r2SCAN meta-GGA predicts that Ti7V6 (space group R-3m) has a states at the Fermi level per eV per atom of its element (Ti 3d) of 1.38 and a states at the Fermi level per eV per atom of its element (V 3d) of 1.23.
r²SCAN+rVV10 gives AgPd2Te4 (space group Fd-3m) a states at the Fermi level per eV per atom of its element (Ag 4d) of 0.11, a states at the Fermi level per eV per atom of its element (Pd 4d) of 0.45, a states at the Fermi level per eV per atom of its element (Te 5s) of 0.051 and a states at the Fermi level per eV per atom of its element (Te 5p) of 0.67.